Compound  System  Functional  Remark  Bond length Ga-As [Å]  Bond length Ga-O (to the adsorbate) [Å]
clean (110)-oriented In0.5Ga0.5As surface  surface Ga atom (bonded to 3 As, and to O of the adsorbate; 0.6 Å below the adsorbate-free surface's top heavy atom) beside intact adsorbed acetic acid, areal coverage of 0.69 per square nanometer  r2SCAN+rVV10  the alloy is an ordered stand-in  2.46  2.04